[r²SCAN] tetragonal Al4 As5 In1 (I-4): magnetization M = 0.00 μB/atom
[r²SCAN] hexagonal Cu1 F8 Na6 (P-6m2): computed Eg^dir = 1.14 eV
[r2SCAN with spin-orbit coupling in second variation] Heusler Co₂MnSb: orbital magnetic moment of the most magnetic atom (r2SCAN) = 0.015 μ_B
[r²SCAN] hexagonal Ti1 Zr2 (P-62m): formation enthalpy = 0.07 eV/atom